First-principles data

* O_i point defect near the interface of a-ZrO₂ on a-Al₂O₃, 3.2 Å into the amorphous ZrO2 from interface 2, bonded to 2 O at charge +2, bonded to 3 Zr at charge -2: TASK (remark: one site in one model; a metastable level in HSE06; the defect moves or rebonds away from this site; its depth differs with its charge; the same calculation in HSE06 missed its lab check) transition level above valence band of amorphous ZrO2 (0/-1) 1.18 eV, transition level above valence band of amorphous ZrO2 (-1/-2) 1.02 eV
* O_i point defect near the interface of a-ZrO₂ on a-SiO₂, 0.4 Å into the amorphous ZrO2 from interface 1, bonded to 1 O + 1 Zr at charge +2, bonded to 1 Si + 1 Zr at charge -2: TASK (remark: one site in one model; the glass itself may hold the carrier; includes a wider rearrangement of the stack; not converged with the cell's size; the same calculation in HSE06 missed its lab check) transition level above valence band of amorphous ZrO2 (+1/0) 0.90 eV, transition level above valence band of amorphous ZrO2 (0/-2) 0.67 eV